Computed values

## HfO (I4_1md)
DFT-r2SCAN results
density of states within about 0.2 eV of the Fermi level: 0.147 states/eV per atom
mean Fermi velocity: 1.842 10⁵ m/s

## TaNb2Cr2N5 (Imm2)
optB88-vdW results
density of states within about 0.2 eV of the Fermi level: 0.473 states/eV per atom
spin polarisation near the Fermi level: 7.71 %
largest spin moment on one atom: 2.368 μB